DFT results

With HSE06 on r2SCAN geometries, we obtain for an O atom (bonded to 1 In and 2 Ga; 3.38 Å from the defect) at interstitial H (charge -1; as a hydroxyl; nearest metals Ga at 2.3 Å, In at 2.7 Å, In at 2.8 Å, In at 3.1 Å and Ga at 3.2 Å) in amorphous In-Ga-Zn-O (In:Ga:Zn = 2:3:1) (remark: such values missed their lab check; a learned potential made the glass; it may ionize in a larger cell; metals trap two of the electrons, and in HSE06 such forms are almost never as stable as charge +1) a C_Q(¹⁷O) of 4.14 MHz.

With r2SCAN with semicore states, we obtain for an O atom (bonded to 2 In and 2 Zn at 2.04 to 2.22 Å) in amorphous In-Ga-Zn-O (In:Ga:Zn = 1:2:1) (melt-quench model no. 6, without defects) (remark: such values missed their lab check; a learned potential made the glass; the sign means little, as η is near 1) a C_Q(¹⁷O) of -1.94 MHz.

Calculations on an O atom (bonded to 1 Ga and 3 Zn at 1.82 to 2.07 Å) in amorphous In-Ga-Zn-O (In:Ga:Zn = 1:3:6) (melt-quench model no. 6, without defects) with r2SCAN with semicore states (remark: such values missed their lab check; a learned potential made the glass; the sign means little, as η is near 1) yield a C_Q(¹⁷O) of -2.06 MHz.

Calculations on an O atom (neighbours Ga at 1.84 Å (which has 4 O), Ga at 1.90 Å (4 O), Ga at 1.93 Å (4 O); 2.56 Å from the defect) at an O vacancy holding one H (charge +1; as H on metal; the missing O was bonded to 2 Ga and 1 Zn; nearest metals Ga at 1.9 Å, Zn at 2.0 Å, Ga at 2.5 Å, Ga at 2.5 Å and Zn at 3.5 Å) in a-GaZnO (Ga:Zn = 2:1) with DFT (r2SCAN) (remark: such values missed their lab check; a learned potential made the glass; includes a lasting rearrangement of the glass) yield a C_Q(¹⁷O) of 5.58 MHz and a quadrupolar asymmetry parameter ηQ of 0.03.